First-principles data

At the a fit to the RPA's screening (on r2SCAN's bands) level, orthorhombic tungsten hexafluoride shows an inverse range of the screening of 1.40 Å⁻¹.